Calculated properties

PBE+D3(BJ) run on Ga1 Se1, mercury substituting for gallium in a sheet, biaxial strain ε∥ = -1%, Hg doping level 25% (remark: doubtful) finished: work function = 5.92 eV
DFT-PBE run on Al1 Rh1, (110) surface slab, ~8 Å thick, outermost Al replaced by Fe finished: work function = 4.82 eV
DFT-r2SCAN run on C54 TiGe2 (100) [Fddd], 5.0 Å thin film finished: work function = 4.02 eV
DFT-PBE run on Te-I (10-11), 12.6 Å thin film (remark: doubtful: the cells may differ in a second way, such as a distortion that only some of them made, so their differences needn't come from the stated change) finished: work function = 4.61 eV; vs experimental value: Te (hexagonal, P3121): work function = 4.95 eV
DFT-PBE run on 1T-TiSe2, nanosheet, N = 3 layers finished: work function = 5.36 eV
DFT (LDA) run on LiIrGa2 [Fm-3m], (110) surface, 6.4 Å film finished: work function = 4.43 eV
DFT-PBE run on tetragonal Fe1 Ni1 (110) [P4/nmm], 7.0 Å thin film finished: work function = 4.49 eV
PBE+D3 run on Al3 Li1, (111) surface slab, ~12 Å thick, outermost Al replaced by Ga finished: work function = 4.01 eV
DFT-PBEsol run on TiNbO4 [I-4m2], (100) surface, 5.9 Å film (remark: doubtful) finished: work function = 3.52 eV
LAK run on Ge2 S5 Sc2, arsenic substituting for sulfur (next to 6 Ge) in a sheet, x_As = 20% finished: work function = 7.00 eV
PW91 run on trigonal C1 In2 O1 (11-20) [P3m1], 5.5 Å thin film (remark: doubtful) finished: work function = 4.70 eV
DFT-PBE run on Na2Pt [P63/mmc], (10-10) surface, 12.7 Å film finished: work function = 2.20 eV
DFT-PBEsol run on FeB-type HfSi (100) [Pnma], 13.7 Å thin film finished: work function = 2.85 eV
DFT (LDA) run on orthorhombic Nb1 P1 S1 (001) [Immm], 18.0 Å thin film finished: work function = 5.44 eV
DFT-PBEsol run on monoclinic I4 La1 Sr1 (001) [C2/c], 9.3 Å thin film (remark: doubtful) finished: work function = 2.32 eV
DFT-PBEsol run on MnIrB4 [Pmm2], (110) surface, 9.7 Å film (remark: doubtful) finished: work function = 5.33 eV